DFT results

Crystal & Space group & Case & Method & Remark & Result \\
\hline
AlRh$_2$W & P4/mmm & - & LDA & - & ΔH$_f$ -0.6 eV atom⁻¹ \\
CuPt$_2$Y & P4/mmm & - & r2SCAN & without LO-TO splitting & highest Γ-point phonon frequency 204 1/cm \\
ordered PbGe$_{1.5}$Si$_{1.5}$ & Pm & - & AM05 & - & DOS near E$_F$ (about ±0.4 eV) 0.143 states/eV per atom \\
VCo & P4/mmm & - & r2SCAN & - & DOS near E$_F$ (about ±0.4 eV) 1.120 states/eV per atom \\
GaInLu$_4$N$_6$ & P2/m & - & r2SCAN & - & min. optical phonon freq. at Γ (imag. as negative) 21.21 1/cm \\
VLiBeO$_4$ & I$\bar{4}$ & - & r2SCAN+D3(BJ)-ATM & - & theoretical E$_{gap}$ 4.0 eV \\
Ti3SSe3Te2 & P3m1 & - & LDA & - & mean atomic volume 21 Å³ per atom \\
SrGeF6 & Fm-3m & -2.4% biaxial strain in the (111) plane & r2SCAN & - & mean atomic volume 18 Å³ per atom \\
Mg$_2$BaH$_6$ & P4/mmm & - & AM05+SOC & without LO-TO splitting & highest Γ-point phonon frequency 1734 1/cm \\
NbCuO$_3$ & C2/m & +2% biaxial strain in the (001) plane, other dimensions held & HSE06 & - & min. optical phonon freq. at Γ (imag. as negative) 38.75 1/cm \\
ordered HgSe$_{0.5}$Te$_{0.5}$ & I$\bar{4}$2d & - & r2SCAN & - & calculated density 7.784 g/cm³; average nearest-neighbor distance 2.728 Å; a-axis lattice constant 6.378 Å; lattice constant c 12.75 Å; mean Hg-site bond distance (CN = 4) 2.763 Å \\
Zn5S2Te3 & Imm2 & - & PBEsol & - & ΔH$_f$ -0.5 eV atom⁻¹ \\
B$_2$S$_3$ & Cmc2$_1$ & -0.5% uniaxial strain along [100] & r2SCAN & - & min. optical phonon freq. at Γ (imag. as negative) 162.0 1/cm; relative permittivity ε$_r$ (electronic contribution, averaged over directions) 6.711; n$_{avg}$ (long-wavelength limit, mean over directions) 2.591 \\
WAg$_2$S$_4$ & I$\bar{4}$2m & on the lattice of Ag2WSe4 & HSE06 & - & theoretical E$_{gap}$ 2.1 eV \\
AlGeP & P3m1 & - & r2SCAN & - & electron band mass 0.35 m₀ \\
Se & I4/mmm & - & rev-vdW-DF2 & - & DOS near E$_F$ (about ±0.4 eV) 0.616 states/eV per atom; maximum zone-centre vibrational frequency of the computational cell 307.5 1/cm \\
ScYO$_3$ & R32 & - & r2SCAN & - & ΔH$_f$ -3.8 eV atom⁻¹ \\
NiAs-type AlP & P63/mmc & - & HSE12s & - & mean atomic volume 16 Å³ per atom \\
SnAgSb & F$\bar{4}$3m & +0.75% uniaxial strain along [001] & HSE06 & - & theoretical E$_{gap}$ 0.0 eV \\
In$_6$AsP$_2$Sb$_3$ & C2/m & - & HSE06 & - & DOS near E$_F$ (about ±0.4 eV) 0.385 states/eV per atom; E$_{mix}$ (ref. In$_2$AsSb and In$_2$PSb, both R$\bar{3}$m) 0.849 meV/atom \\
LaLiSe2 & P-3m1, trigonal & - & r2SCAN & - & ΔH$_f$ -1.9 eV atom⁻¹ \\
Li2MgSnSe4 & I-4 & - & r2SCAN+rVV10 & - & ΔH$_f$ -1.1 eV atom⁻¹ \\
BiRbO$_2$ & C2/c & - & MACE-MPA-0 (machine-learned potential) & - & mean atomic volume 23 Å³ per atom \\
Sn$_2$Zn$_2$S$_3$Se & Cm & - & WC & - & theoretical minimum direct energy gap 1.290 eV \\
BiOsBa$_2$O$_6$ & R$\bar{3}$ & at 1.5 GPa & HSE06 & not the ground state & magnetic moment per atom 0.3 μB/atom \\
BaCaAsF & P4/nmm & - & r2SCAN+SOC & - & theoretical E$_{gap}$ 1.7 eV \\
In$_3$AlBa$_2$Se$_4$Te$_4$ & Pm & - & PBEsol+D3 & doubtful: it includes the strain energy of another functional's geometry & E$_{mix}$ (ref. BaAl$_2$Se$_2$Te$_2$ and BaIn$_2$Se$_2$Te$_2$, both Cccm) 4.017 meV/atom \\
Bi$_2$Ru$_3$Ti$_2$ & R3m & - & r2SCAN+SOC & - & mean atomic volume 18 Å³ per atom \\
Ga$_2$Hf$_8$SiGe & P422 & - & TPSS & doubtful: it includes the strain energy of another functional's geometry & ΔH$_f$ -0.6 eV atom⁻¹ \\
Pt$_8$IrMo & P4/m & - & PBEsol & - & longitudinal sound velocity v$_l$ (polycrystalline) 4.743 km/s; polycrystalline transverse sound velocity 2.429 km/s; Debye temperature derived from elastic moduli 329.4 K \\
V$_3$Ti$_2$C$_4$ & C2/m & at 4 GPa & r2SCAN & - & maximum distance from C to its first-shell neighbors 2.133 Å; volume strain ε$_V$ -1.625 % \\
GaTiSi & Cmcm & at 6 GPa & HISS & - & DOS near E$_F$ (about ±0.2 eV) 0.290 states/eV per atom \\